Calculated properties

monoclinic Ga₂O₃, (Ge_{Ga}–Va_{O}) defect complex
functional: HSE06 hybrid DFT
remark: Ge_Ga–v_O(+3) is lower with its parts further apart
spin magnetic moment in the +3 charge state: 0 μB